Computed values

According to r2SCAN, RbCuPdSe<sub>5</sub> (P2<sub>1</sub>/m, no. 11) has a nearest-neighbour Se–Se distance of 2.35 Å, a first-neighbor distance r(Cu–Se) of 2.36 Å, a first-neighbor distance r(Pd–Se) of 2.48 Å and a first-neighbor distance r(Rb–Se) of 3.47 Å.
At the r2SCAN+rVV10 level, K<sub>4</sub>HfTe<sub>4</sub> (P4<sub>2</sub>/nmc, no. 137) shows a first-neighbor distance r(Hf–Te) of 2.71 Å and a first-neighbor distance r(K–Te) of 3.52 Å.
According to r2SCAN+U, Mg<sub>30</sub>NiNbO<sub>32</sub> (P4/mmm, no. 123) has a first-neighbor distance r(Mg–O) of 2.00 Å, a first-neighbor distance r(Ni–O) of 2.11 Å and a first-neighbor distance r(Nb–O) of 2.22 Å.
According to r2SCAN, Zr7PS12 (R-3) has a first-neighbor distance r(Zr–S) of 2.49 Å and a first-neighbor distance r(Zr–P) of 2.70 Å.
According to r2SCAN, La<sub>2</sub>Au<sub>3</sub>Si<sub>3</sub> (Pmmn, no. 59) has a nearest-neighbour Si–Si distance of 2.38 Å, a first-neighbor distance r(Au–Si) of 2.46 Å, a first-neighbor distance r(La–Au) of 3.28 Å and a first-neighbor distance r(La–Si) of 3.28 Å.
At the r2SCAN level, Sc<sub>3</sub>Cu<sub>4</sub>Sn<sub>2</sub>Si<sub>2</sub> (Immm, no. 71) shows a first-neighbor distance r(Cu–Si) of 2.44 Å, a first-neighbor distance r(Cu–Sn) of 2.62 Å, a first-neighbor distance r(Sc–Cu) of 2.78 Å and a first-neighbor distance r(Sc–Sn) of 2.83 Å.
At the r2SCAN level, Ag2TeS (P21) shows a first-neighbor distance r(Ag–S) of 2.43 Å and a first-neighbor distance r(Te–S) of 2.48 Å.
According to r2SCAN+rVV10, TlBeMnTe3 (Cmcm) has a first-neighbor distance r(Be–Te) of 2.45 Å, a first-neighbor distance r(Mn–Te) of 2.80 Å and a first-neighbor distance r(Tl–Te) of 3.44 Å.
According to r2SCAN, Zr<sub>5</sub>CdPb<sub>3</sub> (P6<sub>3</sub>/mcm, no. 193) has a first-neighbor distance r(Zr–Cd) of 2.91 Å, a nearest-neighbour Zr–Zr distance of 3.00 Å and a first-neighbor distance r(Zr–Pb) of 3.02 Å.
At the r2SCAN+rVV10 level, C6H4CdN2O4S3 (P212121) shows a first-neighbor distance r(C–H) of 1.09 Å, a first-neighbor distance r(C–O) of 1.25 Å, a first-neighbor distance r(C–N) of 1.31 Å, a first-neighbor distance r(C–S) of 1.73 Å and a first-neighbor distance r(Cd–O) of 2.28 Å.
According to r2SCAN, BaSrPdSi<sub>3</sub> (Fmmm, no. 69) has a first-neighbor distance r(Pd–Si) of 2.39 Å, a nearest-neighbour Si–Si distance of 2.39 Å, a first-neighbor distance r(Ba–Pd) of 3.40 Å and a first-neighbor distance r(Sr–Si) of 3.40 Å.
According to r2SCAN+rVV10, Tl2PdI2Cl2 (Pmm2) has a first-neighbor distance r(Pd–Cl) of 2.37 Å, a first-neighbor distance r(Pd–I) of 2.59 Å and a first-neighbor distance r(Tl–Cl) of 3.23 Å.
At the r2SCAN+U+rVV10 level, CsMn<sub>2</sub>GeCl<sub>8</sub> (P-3, no. 147) shows a first-neighbor distance r(Mn–Cl) of 2.29 Å, a first-neighbor distance r(Ge–Cl) of 2.47 Å and a first-neighbor distance r(Cs–Cl) of 3.67 Å.
At the r2SCAN level, BaCa<sub>2</sub>Ag<sub>2</sub> (Cmc2<sub>1</sub>, no. 36) shows a nearest-neighbour Ag–Ag distance of 3.03 Å, a first-neighbor distance r(Ca–Ag) of 3.03 Å and a first-neighbor distance r(Ba–Ag) of 3.63 Å.
At the r2SCAN level, Ca<sub>2</sub>MgPt<sub>2</sub>In<sub>3</sub> (Cm, no. 8) shows a first-neighbor distance r(Mg–Pt) of 2.74 Å, a first-neighbor distance r(Pt–In) of 2.76 Å and a first-neighbor distance r(Ca–Pt) of 2.94 Å.
According to r2SCAN+rVV10, C4H8N12O6 (P21/c) has a first-neighbor distance r(H–N) of 1.02 Å, a first-neighbor distance r(C–H) of 1.08 Å, a nearest-neighbour N–N distance of 1.25 Å, a first-neighbor distance r(O–N) of 1.25 Å and a first-neighbor distance r(C–N) of 1.29 Å.
At the r2SCAN+U+rVV10 level, GaTiI4 (C2/m) shows a first-neighbor distance r(Ti–I) of 2.77 Å and a first-neighbor distance r(Ga–I) of 3.12 Å.
According to r2SCAN+U, TlFeF<sub>4</sub> (C2/c, no. 15) has a first-neighbor distance r(Fe–F) of 1.89 Å and a first-neighbor distance r(Tl–F) of 2.61 Å.
At the r2SCAN+rVV10 level, Fr<sub>2</sub>NaPuI<sub>6</sub> (Fm-3m, no. 225) shows a first-neighbor distance r(Pu–I) of 3.06 Å, a first-neighbor distance r(Na–I) of 3.07 Å and a first-neighbor distance r(Fr–I) of 4.33 Å.
At the r2SCAN level, HfV<sub>2</sub>Pd<sub>9</sub> (I4/mmm, no. 139) shows a nearest-neighbour Pd–Pd distance of 2.73 Å, a first-neighbor distance r(V–Pd) of 2.74 Å and a first-neighbor distance r(Hf–Pd) of 2.78 Å.
At the r2SCAN+rVV10 level, Tl<sub>2</sub>Cu<sub>2</sub>MnTe<sub>4</sub> (C2/m, no. 12) shows a nearest-neighbour Cu–Cu distance of 2.57 Å, a first-neighbor distance r(Cu–Te) of 2.59 Å, a first-neighbor distance r(Mn–Te) of 2.77 Å and a first-neighbor distance r(Tl–Te) of 3.37 Å.
According to r2SCAN, LiBiAs<sub>2</sub>O<sub>7</sub> (C2, no. 5) has a first-neighbor distance r(As–O) of 1.67 Å, a first-neighbor distance r(Li–O) of 2.07 Å and a first-neighbor distance r(Bi–O) of 2.28 Å.
At the r2SCAN+rVV10 level, C12H10Cl3NO3S (P21/m) shows a first-neighbor distance r(H–N) of 1.04 Å, a first-neighbor distance r(C–H) of 1.08 Å, a nearest-neighbour C–C distance of 1.39 Å, a first-neighbor distance r(O–S) of 1.46 Å and a first-neighbor distance r(C–Cl) of 1.73 Å.
According to r2SCAN, YMnC<sub>2</sub> (P6<sub>3</sub>/mmc, no. 194) has a nearest-neighbour C–C distance of 1.46 Å, a first-neighbor distance r(Mn–C) of 2.14 Å and a first-neighbor distance r(Y–C) of 2.58 Å.
At the r2SCAN level, HfCrFe (Imma) shows a nearest-neighbour Cr–Cr distance of 2.48 Å, a nearest-neighbour Fe–Fe distance of 2.51 Å and a first-neighbor distance r(Hf–Fe) of 2.93 Å.
According to r2SCAN, Ga<sub>2</sub>GeS<sub>4</sub> (Cccm, no. 66) has a first-neighbor distance r(Ga–S) of 2.27 Å and a first-neighbor distance r(Ge–S) of 2.92 Å.
At the r2SCAN level, Li<sub>2</sub>CaPaF<sub>8</sub> (I-4, no. 82) shows a first-neighbor distance r(Li–F) of 1.88 Å, a first-neighbor distance r(Pa–F) of 2.28 Å and a first-neighbor distance r(Ca–F) of 2.33 Å.
At the r2SCAN+rVV10 level, BaZrAs<sub>2</sub> (R-3m, no. 166) shows a first-neighbor distance r(Zr–As) of 2.78 Å and a first-neighbor distance r(Ba–As) of 3.23 Å.
According to r2SCAN, Ba<sub>7</sub>PtAu<sub>3</sub> (Cm, no. 8) has a first-neighbor distance r(Ba–Pt) of 2.97 Å and a first-neighbor distance r(Ba–Au) of 3.23 Å.
According to r2SCAN, Ti<sub>2</sub>MoRu (P4/mmm, no. 123) has a first-neighbor distance r(Ti–Mo) of 2.69 Å and a first-neighbor distance r(Ti–Ru) of 2.69 Å.
According to r2SCAN, Sr<sub>3</sub>Mg<sub>2</sub> (P4/mbm, no. 127) has a nearest-neighbour Mg–Mg distance of 3.18 Å and a first-neighbor distance r(Sr–Mg) of 3.68 Å.
At the r2SCAN level, SrNi<sub>4</sub>Ge<sub>6</sub> (I-42m, no. 121) shows a first-neighbor distance r(Ni–Ge) of 2.29 Å and a first-neighbor distance r(Sr–Ge) of 3.18 Å.